B1 PbTe by HSE06, corrected for spin-orbit coupling => enthalpy of formation -0.4 eV per atom [measured: formation enthalpy -73.2 kJ/mol (B1, 298 K)]
LaIr3 (#166) by SCAN => enthalpy of formation -0.6 eV per atom